First-principles data

Task: estimate the DFT-r2SCAN result for Li$_3$Mn$_3$O$_8$ in C2/c.
Answer: net magnetic moment μ 0.57 μB per atom

Q: What does optB86b-vdW give for tantalum ditelluride in Cmc2$_1$?
A: The heat of formation is -0.35 eV atom⁻¹.

Task: estimate the DFT-r2SCAN result for the (10-2) surface of Pd2ZnSi in P21.
Answer: surface formation energy 1.25 J m⁻²

Task: estimate the DFT-r2SCAN result for AlSi$_2$C$_2$N in P3m1.
Answer: net magnetic moment μ 0.00 μB per atom

Q: What does DFT-r2SCAN give for Pr3ErO6 in R-3 (remark: 4f moments left out)?
A: The net magnetic moment μ is 0.00 μB per atom.

Q: What does r2SCAN+rVV10 give for Tl$_3$BaCdTa$_3$O$_{14}$ in R$\bar{3}$m?
A: The heat of formation is -2.25 eV atom⁻¹.

Q: What does DFT-r2SCAN give for the (100) surface of Zr6Pd16In7 in Fm-3m?
A: The work function φ is 4.22 eV.

Q: What does r2SCAN+rVV10 give for RbIn$_9$As$_8$Te$_2$ in P4$_2$/mmc?
A: The heat of formation is -0.46 eV atom⁻¹.

Task: estimate the DFT-r2SCAN result for WPt$_3$ in Pmmn.
Answer: density 20.98 g/cm^3, ΔE vs. competing phases 15 meV atom⁻¹, cohesive energy E$_c$ 6.54 eV atom⁻¹ and N(E$_F$) 0.60 per eV per atom

Task: estimate the DFT-r2SCAN result for LiLa$_2$CuO$_6$ in R$\bar{3}$.
Answer: heat of formation -2.34 eV atom⁻¹

Task: estimate the DFT-r2SCAN result for α-sodium thioantimonate.
Answer: density 2.84 g/cm^3, ΔE vs. competing phases -15 meV atom⁻¹ and cohesive energy E$_c$ 3.14 eV atom⁻¹

Q: What does DFT-r2SCAN give for a (311)-oriented surface of Rb(As$_4$O$_6$)(BF$_4$) in F$\bar{4}$3m (remark: perhaps lowered by a distortion)?
A: The surface formation energy is 0.07 J m⁻².